{"compound": "TeO3", "space_group": "R-3c", "method": "SCAN+rVV10", "median ħω of optical transitions [eV]": 8.710}
{"compound": "SrMnAsO6", "space_group": "P312", "system": "neutral O interstitial, 27-atom cell, from the pure elements", "method": "DFT-HSE06", "remark": "doubtful: it includes the strain energy of another functional's geometry", "defect formation enthalpy ΔH_f [eV]": -0.3}
{"compound": "Hf2ZrTaSe8", "space_group": "Pm", "method": "HSE06+D3(BJ)", "density of electronic states g(E) within roughly 0.4 eV on either side of the Fermi level [states/eV per atom]": 0.200}
{"compound": "BeHgS2", "space_group": "Pna21", "system": "(100) surface, 9.6 Å film", "method": "DFT-HSE06", "calculated bandgap energy [eV]": 2.8}
{"compound": "TlAt", "space_group": "Fm-3m", "system": "(001) face, d_slab = 3.5 Å", "method": "HLE17", "conduction band minimum below the vacuum level [eV]": 3.1}
{"compound": "Ag8In2Ga", "space_group": "C2/m", "method": "MS0", "density of electronic states g(E) within roughly 0.4 eV on either side of the Fermi level [states/eV per atom]": 0.271}
{"compound": "Li6NCl3", "space_group": "P-3m1", "method": "PET-OMat-S (machine-learned potential)", "compression modulus [GPa]": 38}
{"compound": "MnAlSi", "space_group": "I4mm", "method": "rVV10", "remark": "doubtful", "CBM effective mass [m₀]": 1.00}
{"compound": "titanium telluride Ti3Te", "space_group": "P1", "system": "Cl substitutional on Te, 1 in every 8 substituted", "method": "DFT-r2SCAN", "density of electronic states g(E) within roughly 0.4 eV on either side of the Fermi level [states/eV per atom]": 0.796}
{"compound": "barium manganese iron phosphide BaMnFeP2", "space_group": "I-4m2", "method": "DFT-HSE06", "calculated bandgap energy [eV]": 0.0}
{"compound": "Cr4AgZnTe2Se6", "space_group": "R3m", "method": "DFT-r2SCAN", "formation energy [eV atom⁻¹]": -0.7}
{"compound": "nickel germanide Ni3Ge2", "space_group": "R-3m", "system": "(0001) face, d_slab = 6.1 Å", "method": "TASK", "workfunction [eV]": 4.5}